First-principles data

| Formula | Space group | Functional | Result |
|---|---|---|---|
| tetragonal EuCu$_9$Sn$_4$ | I4/mcm | DFT-r2SCAN | density of states at the Fermi energy including spin-orbit interaction 0.30 per eV per atom |
| orthorhombic Mg$_6$Rh$_5$Ir | Immm | DFT-r2SCAN | density of states at the Fermi energy including spin-orbit interaction 0.55 per eV per atom; cohesive energy with SOC 4.01 eV/atom |